{"compound": "α-cristobalite SiO2(101) surface with 4.9 NH2/nm²", "system": "band of the twist of NH2 bonded to Hf and Si (mixed with the wag of NH2 bonded to Hf and Si; the lower in wavenumber of 2 such; one mode per cell) at the reacting site after the step N-H* + HfCl4 → N-HfCl3* + HCl, cell area 1.6 nm²", "method": "DFT-PBEsol", "remark": "not checked against measurements; one of several forms of this termination; the product may have lower forms; rough, from few k-points", "infrared intensity (per cell, summed over both in-plane directions) [km/mol]": 81}